[GGA-PBEsol] V2Co3Cu3 in C2/m, No. 12, -1.5% uniaxial strain along [001]: largest Co–ligand distance in the first coordination shell = 2.655 Å
[GGA-PBE] IrCo5 in Amm2, No. 38, -2% biaxial strain in the (100) plane: largest Co–ligand distance in the first coordination shell = 2.567 Å, lattice strain perpendicular to the (100) planes = 1.262 %
[GGA-PBEsol] W2Rh3Co3 in Amm2, No. 38, +2% uniaxial strain along [001]: largest Co–ligand distance in the first coordination shell = 2.788 Å, mean transverse strain ε_trans = -0.529 %
[GGA-PBE] Ta2Mo3Co3 in Amm2, No. 38, at 7.5 GPa: largest Co–ligand distance in the first coordination shell = 3.098 Å, relative change in volume ΔV/V0 = -3.140 %
[GGA-PBEsol] MnFe2Co2 in Imm2, No. 44, -2% uniaxial strain along [100] (remark: doubtful): largest Co–ligand distance in the first coordination shell = 2.440 Å, mean transverse strain ε_trans = -0.140 %
[GGA-PBEsol] CoFe in Cmmm, No. 65, -3% biaxial strain in the (001) plane: largest Co–ligand distance in the first coordination shell = 2.431 Å, lattice strain perpendicular to the (001) planes = 2.122 %
[GGA-PBEsol] FeCoB in Fmmm, No. 69, +1.6% biaxial strain in the (100) plane: largest Co–ligand distance in the first coordination shell = 2.705 Å, lattice strain perpendicular to the (100) planes = -1.330 %
[GGA-PBE] Fe3CoB4 in Pm, -1.5% uniaxial strain along [010]: largest Co–ligand distance in the first coordination shell = 2.139 Å, mean transverse strain ε_trans = 0.549 %
[GGA-PBEsol] Ru2Co2NiSi10 in Cm, No. 8, +3% biaxial strain in the (001) plane: largest Co–ligand distance in the first coordination shell = 2.380 Å, lattice strain perpendicular to the (001) planes = -4.075 %
[rVV10] CoPbH3 in Cmcm: largest Co–ligand distance in the first coordination shell = 1.652 Å
[GGA-PBEsol] KCoO2 in Cmme, +1% biaxial strain in the (110) plane: largest Co–ligand distance in the first coordination shell = 1.740 Å, lattice strain perpendicular to the (110) planes = -0.442 %
[GGA-PBEsol] CoGe2 in Cmce, -0.5% biaxial strain in the (001) plane: largest Co–ligand distance in the first coordination shell = 2.500 Å, lattice strain perpendicular to the (001) planes = 0.370 %
[GGA-PBE] MgCoO2 in Cm, No. 8, +0.5% biaxial strain in the (100) plane: largest Co–ligand distance in the first coordination shell = 2.009 Å, lattice strain perpendicular to the (100) planes = -0.534 %
[GGA-PBEsol] Co2P in Pnma, No. 62, +1.2% biaxial strain in the (100) plane: largest Co–ligand distance in the first coordination shell = 2.910 Å, lattice strain perpendicular to the (100) planes = -1.639 %
[GGA-PBEsol] Sc3CoC4 in Immm, +4.5% biaxial strain in the (001) plane: largest Co–ligand distance in the first coordination shell = 2.067 Å, lattice strain perpendicular to the (001) planes = -2.467 %
[r²SCAN] RuCo3NiSi10 in Imm2, No. 44, +3% biaxial strain in the (001) plane: largest Co–ligand distance in the first coordination shell = 2.347 Å, lattice strain perpendicular to the (001) planes = -3.406 %